DFT results

compound, symmetry, system, functional, length of lattice vector a [Å], c-axis length [Å], density ρ [g/cm³], average nearest-neighbour interatomic distance [Å], shortest Ta nearest-neighbour distance [Å], distance from tantalum to the furthest atom in its first coordination sphere [Å]
Ba3TaTi2O9, #123, +1% (001) biaxial strain, DFT (r2SCAN), 4.075, 12.07, 6.898, 2.162, 1.983, 2.037